Computed values

- SrLa2O2F4 [I4/mmm]: r²SCAN electron effective mass 0.76 electron masses
- LiGaS$_{2}$ (lithium thiogallate) [I$\bar{4}$2d, No. 122]: r²SCAN (remark: doubtful: two programs disagree under PBEsol) mean distance to the nearest neighbour 2.319 Å, lattice constant a 5.576 Å, lattice constant c 10.28 Å, mean distance from the Ga site to its 4 nearest neighbours 2.283 Å
- CaPd$_{3}$Au$_{2}$ [P6/mmm, No. 191]: PBEsol+DMFT largest lasting moment of a d shell in the paramagnet 0.030 μB, largest instantaneous moment of a d shell 0.592 μB, mass enhancement of the quasiparticles 1.037
- ScZrRuIr [F-43m]: LDA volume 16.2 Å³ per atom